DFT results

r2SCAN+rVV10 predicts that SrInAlS4 (Cmcm) has an Al–S nearest-neighbor distance of 2.25 Å, an In–S nearest-neighbor distance of 2.46 Å and a Sr–S nearest-neighbor distance of 2.94 Å.